Ga4Al2Sb3As3 [P-4m2] was studied in DFT-LDA (remark: doubtful: the gap is so narrow that the bands may be crossed or inverted), where its calculated min. direct gap equals 0.099 eV.
Within HSE06 hybrid DFT, CdLiFrTeSe [C222₁, No. 20] is found to have a calculated min. direct gap of 2.318 eV.
Within B3LYP, YRhTe [F-43m] is found to have a calculated min. direct gap of 1.337 eV.
Within r²SCANh, CuPN₂ [I-42d, No. 122] is found to have a calculated min. direct gap of 3.341 eV.
CaCl2-type platinum(IV) oxide (-4.5% [001] uniaxial strain, lateral dimensions fixed) was studied in DFT-LDA, where its calculated min. direct gap equals 0.887 eV.
ordered Sn₀.₅Si₀.₅O₂ [Cmmm, No. 65] (+2% [001] uniaxial strain, lateral dimensions fixed) was studied in WC, where its calculated min. direct gap equals 1.881 eV.
cubic perovskite strontium metasilicate (+3% [110] uniaxial strain, lateral dimensions fixed) was studied in LC-ωPBE, where its calculated min. direct gap equals 10.56 eV.
wurtzite beryllium selenide (shear strain of +1.5% between the [1-100] and [11-20] directions) was studied in evGW0@r²SCAN, where its calculated min. direct gap equals 5.487 eV. Experiment gives unstrained BeSe (zincblende, F-43m) a smallest direct gap of 5.5 eV (direct gap at zone centre).